First-principles data

A Ga atom (bonded to 4 O; 3.37 Å from the defect) at an O vacancy holding one H (charge +1; as H on metal; the missing O was bonded to 2 In and 2 Zn; nearest metals In at 2.0 Å, Zn at 2.2 Å, In at 2.2 Å, Zn at 2.3 Å and Ga at 3.4 Å) in InGaZnO4 in a low-density amorphous state at 5.24 g/cm³ was studied in HSE06 on r²SCAN geometries (remark: such values missed their lab check; a learned potential made the glass), where its NQCC C_Q for Ga-71 equals 24.3 MHz.